Formula  Case  Theory  Remark  Length of the breaking Ru-C bond in the transition state [Å]  abs(ν$_{imag}$) at the TS, rigid slab [cm-1]  net charge on the adsorbate at the saddle point (Bader partitioning) [e]  Zero-point energy correction to the forward activation energy [eV]
the reaction Ru(dmbd)(CO)2* → Ru(CO)2* + dmbd* on Ru(10-11)  dmbd: 2,3-dimethylbutadiene  rev-vdW-DF2  DFT didn't follow the whole path  2.89  69  -1.32  -0.16